First-principles data

Crystal & Space group & Theory & Result \\
\hline
monoclinic Cr2 O8 Pt1 & C2/m, no. 12 & r2SCAN+rVV10 & electron affinity of an isolated layer 6.99 eV; monolayer thickness t (top to bottom atomic plane) 5.79 Å; interlayer spacing in the crystal 5.97 Å; shortest interlayer contact distance d_min 2.79 Å \\
monoclinic C3H6BiN9O & P21/c, no. 14 & r2SCAN+rVV10 & electron affinity of an isolated layer 2.36 eV; monolayer thickness t (top to bottom atomic plane) 11.86 Å; interlayer spacing in the crystal 12.71 Å; shortest interlayer contact distance d_min 2.44 Å \\
SrTeO3·H2O & P21/c & r2SCAN+rVV10 & electron affinity of an isolated layer 1.85 eV; monolayer thickness t (top to bottom atomic plane) 5.31 Å; interlayer spacing in the crystal 7.30 Å; shortest interlayer contact distance d_min 1.73 Å \\
triclinic I1 O3 & P-1, no. 2 & r2SCAN+rVV10 & electron affinity of an isolated layer 5.66 eV; monolayer thickness t (top to bottom atomic plane) 2.50 Å; interlayer spacing in the crystal 4.75 Å; shortest interlayer contact distance d_min 2.82 Å \\
rhombohedral S2 Sn1 & R-3m, no. 166 & r2SCAN+rVV10 & electron affinity of an isolated layer 5.17 eV; monolayer thickness t (top to bottom atomic plane) 2.93 Å; monolayer strain on release from the crystal -0.2 %; interlayer spacing in the crystal 5.97 Å; shortest interlayer contact distance d_min 3.69 Å \\
SrAt2 & P-3m1 & r2SCAN+rVV10 & electron affinity of an isolated layer 2.42 eV; monolayer thickness t (top to bottom atomic plane) 3.85 Å; monolayer strain on release from the crystal 0.0 %; interlayer spacing in the crystal 7.24 Å; shortest interlayer contact distance d_min 4.37 Å \\
rhombohedral Br6 Na2 Re1 & R-3, no. 148 & r2SCAN+rVV10 & electron affinity of an isolated layer 4.82 eV; monolayer thickness t (top to bottom atomic plane) 2.99 Å; monolayer strain on release from the crystal 0.0 %; interlayer spacing in the crystal 5.97 Å; shortest interlayer contact distance d_min 3.82 Å \\
triclinic O5 S1 Te1 & P-1, no. 2 & r2SCAN+rVV10 & electron affinity of an isolated layer 4.35 eV; monolayer thickness t (top to bottom atomic plane) 7.01 Å; interlayer spacing in the crystal 7.50 Å; shortest interlayer contact distance d_min 2.55 Å \\
tetragonal At1 F1 Pb1 & P4/nmm, no. 129 & r2SCAN+rVV10 & electron affinity of an isolated layer 4.13 eV; monolayer thickness t (top to bottom atomic plane) 6.29 Å; monolayer strain on release from the crystal -0.5 %; interlayer spacing in the crystal 9.31 Å; shortest interlayer contact distance d_min 4.31 Å \\
orthorhombic Cl3 F10 K3 Sn5 & Cmcm, no. 63 & r2SCAN+rVV10 & electron affinity of an isolated layer 2.02 eV; monolayer thickness t (top to bottom atomic plane) 7.41 Å; interlayer spacing in the crystal 9.44 Å; shortest interlayer contact distance d_min 3.60 Å \\
rhombohedral ordered Hf0.25Zr0.75Se2 & R-3m, no. 166 & r2SCAN+rVV10 & electron affinity of an isolated layer 5.15 eV; monolayer thickness t (top to bottom atomic plane) 3.14 Å; monolayer strain on release from the crystal 0.0 %; interlayer spacing in the crystal 6.35 Å; shortest interlayer contact distance d_min 3.88 Å \\
SnSe5 & C2/m & r2SCAN+rVV10 & electron affinity of an isolated layer 5.14 eV; monolayer thickness t (top to bottom atomic plane) 3.17 Å; interlayer spacing in the crystal 6.20 Å; shortest interlayer contact distance d_min 3.71 Å \\